Calculated properties

amorphous Al2O3 with 7.2 OH per nm², reaction OH* + BuCCH → C6H9* + H2O (BuCCH = 1-hexyne), 1.11 nm² cell by r2SCAN+rVV10 (remark: one patch of a glass that a learned potential made; the slab has a lower form) → d_Al-C (new bond, product state) 2.09 Å